Computed values

1. gas-phase ion-pair formation e⁻ + 4-FC6H4NH2 → C6H5FN⁺ (SMILES [NH]c1ccc(F)cc1) + H⁻ + e⁻, parent molecule: 4-fluoroaniline: CCSD(T)//ωB97X-D3(BJ) (remark: not checked against measurements) Eth (thermochemical, 0 K) 10.97 eV